Calculated properties

With r2SCAN, we obtain for WAsI (space group P-6m2) (remark: doubtful: it includes the strain energy of another functional's geometry) an enthalpy of formation of 0.47 eV atom⁻¹.

With MACE-MPA-0+D3(BJ) (machine-learned potential), we obtain for Mg2SnSiN4 (space group I-4) (+3% biaxial strain in the (100) plane) an energy relative to the unstrained structure of 11.69 meV/atom and an average in-plane stress (tensile positive) of 4.904 GPa.

Calculations on Na<sub>2</sub>Be<sub>2</sub>O<sub>3</sub> (space group P2<sub>1</sub>/c) (+2.25% shear strain between [001] and [010]) with CHGNet 0.3.0 (machine-learned potential) (remark: without LO-TO splitting) yield a highest optical phonon frequency at Γ of 841 cm⁻¹.

Calculations on K<sub>3</sub>W<sub>4</sub>O<sub>12</sub> (space group Im-3m) (at 16 GPa) with r2SCAN (remark: doubtful) yield a density of electronic states g(E) within roughly 0.4 eV on either side of the Fermi level of 0.161 states/eV per atom.

Calculations on La-123 (Ba<sub>2</sub>LaCu<sub>3</sub>O<sub>7</sub>) (+0.8% biaxial strain in the (001) plane) with PBEsol yield a length of lattice vector a of 3.888 Å, a b-axis lattice constant of 3.938 Å, a unit-cell parameter c of 11.55 Å, a mass density of 6.723 g/cm^3, an average nearest-neighbour interatomic distance of 2.106 Å and a shortest center-to-vertex distance in the O coordination polyhedron of 1.849 Å. Measurements on Ba2LaCu3O7 (La-123 structure, Pmmm) find a = 3.923, c = 11.782 Å (X-ray diffraction, on the paper's own axes).

With r2SCAN, we obtain for In<sub>6</sub>AlP<sub>3</sub>Sb<sub>4</sub> (space group R3m) (at 0.5 GPa) a computed energy band gap of 0.00 eV.

With rSCAN, we obtain for Au<sub>2</sub>V<sub>3</sub>S<sub>6</sub>Te (space group P-62m) (remark: doubtful: it includes the strain energy of another functional's geometry) an enthalpy of formation of -0.78 eV atom⁻¹.

With SevenNet-l3i5 (machine-learned potential), we obtain for TiCuSb (space group P6<sub>3</sub>/mmc) a bulk modulus B of 133 GPa.

Calculations on HfZr (space group R-3m) (at 3 GPa) with PBE yield a volume per atom of 22.2 A^3/atom.

Calculations on Sn<sub>4</sub>As (space group I4/mmm) with PBE yield a density of electronic states g(E) within roughly 0.2 eV on either side of the Fermi level of 0.564 states/eV per atom.

Calculations on LaGa<sub>2</sub> (space group P6/mmm) (+1.5% biaxial strain in the (0001) plane, other dimensions held) with PBEsol (remark: without LO-TO splitting) yield a highest optical phonon frequency at Γ of 234 cm⁻¹.

With PBEsol, we obtain for WRuN<sub>2</sub> (space group Cc) a mean bond length between the Ru site and its 6 nearest neighbours of 2.266 Å.

Calculations on γ-TiAl with PBEsol yield an elastic stiffness c13 of 91.48 GPa, an elastic stiffness c33 of 176.9 GPa, an elastic stiffness c44 of 121.0 GPa, a direction-averaged Drude plasma frequency of 4.918 eV, a ħω_p,ab of 5.094 eV and an unscreened plasma frequency along c of 4.546 eV.

With SevenNet-l3i5 (machine-learned potential), we obtain for Ag3Cu2NiSn2 (space group R3m) (at 12 GPa) a volume per atom of 15.3 A^3/atom.

With PBEsol, we obtain for Al<sub>2</sub>GaP<sub>3</sub> (space group Cc) (+1.5% biaxial strain in the (001) plane) a distance from phosphorus to the furthest atom in its first coordination sphere of 2.391 Å and a relative change in the (001) interplanar spacing of -0.779 %.

With PBE+D3(BJ), we obtain for As<sub>2</sub>Te<sub>2</sub>ClI (space group P3m1) a VRH shear modulus G of 17.75 GPa, a polycrystalline Young's modulus (Hill) of 44.15 GPa, an elastic stiffness c11 of 68.80 GPa, an elastic stiffness c12 of 21.80 GPa and an elastic stiffness c13 of 14.29 GPa.

Calculations on Hf<sub>2</sub>CTe<sub>2</sub> (space group I4/mmm) with PBE+D3(BJ) (remark: doubtful) yield a density of electronic states g(E) within roughly 0.2 eV on either side of the Fermi level of 0.229 states/eV per atom.

Calculations on NbWMo<sub>2</sub>Se<sub>8</sub> (space group P3m1) with GFN1-xTB (tight binding) yield a volume per atom of 19.0 A^3/atom.

With PBE, we obtain for a two-dimensional (2D) nanosheet of TaWS<sub>2</sub>Se<sub>2</sub> (remark: doubtful) a vacuum work function of 5.30 eV.

With r2SCAN, we obtain for SnPbTeSe (space group P1) (remark: doubtful: it includes the strain energy of another functional's geometry) an enthalpy of formation of -0.46 eV atom⁻¹.

Calculations on ZrOTe (space group P-4m2) with PBE (remark: doubtful) yield a density of electronic states g(E) within roughly 0.2 eV on either side of the Fermi level of 0.199 states/eV per atom.

With SevenNet-0 (machine-learned potential), we obtain for Mg<sub>2</sub>ZnO<sub>3</sub> (space group I4/mmm) (+1.6% uniaxial strain along [100]) a volume per atom of 9.9 A^3/atom.

With PBEsol, we obtain for SiSnGe<sub>2</sub>O<sub>8</sub> (space group Cmmm) a hole effective mass (harmonic mean over directions) of 1.379 m_e, a VRH shear modulus G of 130.2 GPa, a polycrystalline Young's modulus (Hill) of 328.5 GPa, a ν<sub>VRH</sub> of 0.261 and a longitudinal wave velocity of the polycrystalline aggregate of 8.189 km s⁻¹.

Calculations on TiFe (space group Pm-3m) with PBEsol yield a ν<sub>VRH</sub> of 0.292, a longitudinal wave velocity of the polycrystalline aggregate of 7.055 km s⁻¹, a speed of sound (shear waves, polycrystal) of 3.824 km s⁻¹ and a Debye temperature from elastic constants of 549.5 K. In the lab, TiFe (Pm-3m) shows a Debye temperature of 529 K (CsCl type, Mossbauer lattice temperature from 78-295 K slope, bare Fe atom mass assumed, 57Fe Mossbauer recoil-free fraction).